Computed values

According to r²SCAN+D3(BJ)-ATM, the (10-10) surface plane of C14 Laves phase Ag₂K (9.9 Å thick) has a calculated energy gap of 0.00 eV.

At the HSEsol+SOC level, a (100) slab of Sr₄Sb₂N (roughly 10 angstroms thick, using the ordered phase's crystallographic axes, outermost antimony atoms replaced by phosphorus) shows a calculated energy gap of 0.00 eV.

At the HSE06@PBE level, a sheet of W2S3Se [P21/m] (2 layers) shows a calculated energy gap of 1.80 eV.

At the r2SCAN level, monoclinic Zr₃Ba₂O₈ [C2/m] shows a calculated energy gap of 4.40 eV.